Q: What does r2SCAN+rVV10 give for glassy WO3 (remark: a learned potential made the glass; the cells have voids)?
A: The mean Born charge of O is -1.81 e and the mean Born charge of W is 5.43 e.

Task: estimate the r2SCAN+rVV10 result for glassy Al33.3Sr5.3Zr2O59.3 (remark: a learned potential made the glass).
Answer: mean Born charge of Al 2.72 e, mean Born charge of O -1.90 e, mean Born charge of Sr 2.48 e and mean Born charge of Zr 4.35 e

Task: estimate the r2SCAN+rVV10 result for glassy Hf23.3Al12O64.7 (remark: a learned potential made the glass).
Answer: mean Born charge of Al 3.00 e, mean Born charge of Hf 4.88 e and mean Born charge of O -2.31 e

Q: What does r2SCAN+rVV10 give for amorphous Si83Li17 oxide (remark: a learned potential made the glass)?
A: The mean Born charge of Li is 1.06 e, the mean Born charge of O is -1.61 e and the mean Born charge of Si is 3.17 e.

Task: estimate the r2SCAN+rVV10 result for glassy Ta15.5Ti7.4La4.6Nb3.4O69 (remark: a learned potential made the glass).
Answer: mean Born charge of La 4.53 e, mean Born charge of Nb 6.17 e, mean Born charge of O -2.50 e, mean Born charge of Ta 6.15 e and mean Born charge of Ti 4.87 e

Q: What does r2SCAN+rVV10 give for glassy In26.8Si11O62.2 (remark: a learned potential made the glass)?
A: The mean Born charge of In is 3.22 e, the mean Born charge of O is -1.96 e and the mean Born charge of Si is 3.24 e.

Task: estimate the r2SCAN+rVV10 result for glassy Ti13.1Nb11Ta6.4O69.6 (remark: a learned potential made the glass).
Answer: mean Born charge of Nb 6.54 e, mean Born charge of O -2.60 e, mean Born charge of Ta 6.60 e and mean Born charge of Ti 5.31 e

Q: What does r2SCAN+rVV10 give for glassy Na–O–K–Ba–P (6.1 at.% Na, 62.5 at.% O, 6.7 at.% K, 3.8 at.% Ba and 20.9 at.% P) (remark: a learned potential made the glass)?
A: The mean Born charge of Ba is 2.64 e, the mean Born charge of K is 1.21 e, the mean Born charge of Na is 1.12 e, the mean Born charge of O is -1.49 e and the mean Born charge of P is 3.25 e.

Task: estimate the r2SCAN+rVV10 result for amorphous Si80B20 oxynitride with 40% N (remark: a learned potential made the glass).
Answer: mean Born charge of B 2.05 e, mean Born charge of N -2.10 e, mean Born charge of O -1.80 e and mean Born charge of Si 3.27 e

Q: What does r2SCAN+rVV10 give for glassy Zr17.7Ta13.4O68.9 (remark: a learned potential made the glass)?
A: The mean Born charge of O is -2.53 e, the mean Born charge of Ta is 5.95 e and the mean Born charge of Zr is 5.33 e.

Task: estimate the r2SCAN+rVV10 result for an amorphous solid of 82.9% SiO2, 11.5% B2O3, 4.3% Na2O, 1.3% Al2O3 by moles (remark: a learned potential made the glass).
Answer: mean Born charge of Al 2.60 e, mean Born charge of B 2.20 e, mean Born charge of Na 1.12 e, mean Born charge of O -1.58 e and mean Born charge of Si 3.19 e

Task: estimate the r2SCAN+rVV10 result for glassy In21.4Sn9.9Zn8.3O60.3 (remark: a learned potential made the glass).
Answer: mean Born charge of In 3.30 e, mean Born charge of O -2.13 e, mean Born charge of Sn 4.02 e and mean Born charge of Zn 2.17 e

Q: What does r2SCAN+rVV10 give for glassy Ti20.6Nb7.9La4.3O67.3 (remark: a learned potential made the glass)?
A: The mean Born charge of La is 4.61 e, the mean Born charge of Nb is 6.13 e, the mean Born charge of O is -2.59 e and the mean Born charge of Ti is 5.12 e.

Q: What does r2SCAN+rVV10 give for glassy Zr31.4La2.4O66.3 (remark: a learned potential made the glass)?
A: The mean Born charge of La is 4.38 e, the mean Born charge of O is -2.60 e and the mean Born charge of Zr is 5.16 e.

Q: What does r2SCAN+rVV10 give for glassy Hf20.4Ti8.2Mg7.1O64.3 (remark: a learned potential made the glass)?
A: The mean Born charge of Hf is 5.01 e, the mean Born charge of Mg is 2.22 e, the mean Born charge of O is -2.42 e and the mean Born charge of Ti is 4.59 e.

Q: What does r2SCAN+rVV10 give for glassy Y23.9Hf13.4O62.7 (remark: a learned potential made the glass)?
A: The mean Born charge of Hf is 4.73 e, the mean Born charge of O is -2.45 e and the mean Born charge of Y is 3.78 e.

Q: What does r2SCAN+rVV10 give for amorphous 61.3Al$_2$O$_3$–30.6ZrO$_2$–8.1TiO$_2$ (mol%) (remark: a learned potential made the glass)?
A: The mean Born charge of Al is 2.88 e, the mean Born charge of O is -2.04 e, the mean Born charge of Ti is 4.24 e and the mean Born charge of Zr is 4.70 e.

Q: What does r2SCAN+rVV10 give for amorphous Zr90Ti10 oxide (remark: a learned potential made the glass)?
A: The mean Born charge of O is -2.60 e, the mean Born charge of Ti is 4.80 e and the mean Born charge of Zr is 5.24 e.

Q: What does r2SCAN+rVV10 give for glassy Al17.1Nb12Ti5.1O65.8 (remark: a learned potential made the glass)?
A: The mean Born charge of Al is 3.18 e, the mean Born charge of Nb is 5.60 e, the mean Born charge of O is -2.20 e and the mean Born charge of Ti is 4.55 e.

Q: What does r2SCAN+rVV10 give for glassy Ti17.8Nb8.6Bi6.6O67 (remark: a learned potential made the glass)?
A: The mean Born charge of Bi is 4.70 e, the mean Born charge of Nb is 6.24 e, the mean Born charge of O is -2.65 e and the mean Born charge of Ti is 5.24 e.

Q: What does r2SCAN+rVV10 give for glassy Ge14.2Zr10Nb5.8Si2.3O67.6 (remark: a learned potential made the glass)?
A: The mean Born charge of Ge is 3.66 e, the mean Born charge of Nb is 5.44 e, the mean Born charge of O is -2.12 e, the mean Born charge of Si is 3.60 e and the mean Born charge of Zr is 5.09 e.

Task: estimate the r2SCAN+rVV10 result for amorphous Si72Ca17Y11 oxynitride with 59% N (remark: a learned potential made the glass).
Answer: mean Born charge of Ca 2.47 e, mean Born charge of N -2.38 e, mean Born charge of O -2.03 e, mean Born charge of Si 3.13 e and mean Born charge of Y 3.59 e

Task: estimate the r2SCAN+rVV10 result for glassy Zr19.9Ta7.7Hf4.5O67.9 (remark: a learned potential made the glass).
Answer: mean Born charge of Hf 5.18 e, mean Born charge of O -2.54 e, mean Born charge of Ta 5.99 e and mean Born charge of Zr 5.24 e

Task: estimate the r2SCAN+rVV10 result for glassy Ti14.1Hf9.7W4.7Ta2.8O68.7 (remark: a learned potential made the glass).
Answer: mean Born charge of Hf 5.44 e, mean Born charge of O -2.51 e, mean Born charge of Ta 6.04 e, mean Born charge of Ti 5.09 e and mean Born charge of W 6.40 e

Q: What does r2SCAN+rVV10 give for glassy Nb19.9La12.2O67.9 (remark: a learned potential made the glass)?
A: The mean Born charge of La is 4.46 e, the mean Born charge of Nb is 5.52 e and the mean Born charge of O is -2.42 e.

Task: estimate the r2SCAN+rVV10 result for glassy GeTeSe (atomic ratio Ge:Te:Se = 31:16:53) (remark: a learned potential made the glass).
Answer: mean Born charge of Ge 2.37 e, mean Born charge of Se -1.31 e and mean Born charge of Te -0.18 e

Q: What does r2SCAN+rVV10 give for glassy In27.6Zn15.5O56.9 (remark: a learned potential made the glass)?
A: The mean Born charge of In is 3.22 e, the mean Born charge of O is -2.15 e and the mean Born charge of Zn is 2.14 e.

Q: What does r2SCAN+rVV10 give for glassy Si28.7B4.4Al3.7O50.6N12.6 (remark: a learned potential made the glass)?
A: The mean Born charge of Al is 2.68 e, the mean Born charge of B is 2.00 e, the mean Born charge of N is -1.97 e, the mean Born charge of O is -1.69 e and the mean Born charge of Si is 3.19 e.

Q: What does r2SCAN+rVV10 give for glassy GeSiTeS (atomic ratio Ge:Si:Te:S = 19:30:14:37) (remark: a learned potential made the glass)?
A: The mean Born charge of Ge is 1.05 e, the mean Born charge of S is -1.65 e, the mean Born charge of Si is 1.80 e and the mean Born charge of Te is -1.01 e.

Q: What does r2SCAN+rVV10 give for glassy Hf15.5Zr10.7La10.3Al3.2O34.9N25.3 (remark: a learned potential made the glass)?
A: The mean Born charge of Al is 2.79 e, the mean Born charge of Hf is 4.58 e, the mean Born charge of La is 4.26 e, the mean Born charge of N is -3.23 e, the mean Born charge of O is -2.68 e and the mean Born charge of Zr is 4.79 e.

Task: estimate the r2SCAN+rVV10 result for glassy GeAsTeSe (atomic ratio Ge:As:Te:Se = 23:18:18:41) (remark: a learned potential made the glass).
Answer: mean Born charge of As 0.93 e, mean Born charge of Ge 2.31 e, mean Born charge of Se -1.45 e and mean Born charge of Te -0.62 e

Task: estimate the r2SCAN+rVV10 result for amorphous Ta58Si25Hf17 oxide (remark: a learned potential made the glass).
Answer: mean Born charge of Hf 4.97 e, mean Born charge of O -2.22 e, mean Born charge of Si 3.81 e and mean Born charge of Ta 5.65 e